First-principles data

Task: estimate the r2SCAN meta-GGA result for an additional rhenium atom in the amorphous Cu50Ta50 matrix (initially placed in the largest voids and relaxed, averaged over sites) (remark: a learned potential made the glass).
Answer: Bader charge of Re (at the easiest hop's saddle) -0.87 e, Bader volume of Re (at the easiest hop's saddle) 19.4 Å³, magnetic moment of Re (at the easiest hop's saddle) 0 μB and distance from Re to its nearest atom (at the easiest hop's saddle) 2.42 Å

Task: estimate the r2SCAN meta-GGA result for an extra Re atom in amorphous Ta75Si25 (relaxed from the largest voids, mean over sites) (remark: a learned potential made the glass).
Answer: Bader charge of Re (at the easiest hop's saddle) -1.31 e, Bader volume of Re (at the easiest hop's saddle) 20.4 Å³, magnetic moment of Re (at the easiest hop's saddle) 0 μB and distance from Re to its nearest atom (at the easiest hop's saddle) 2.46 Å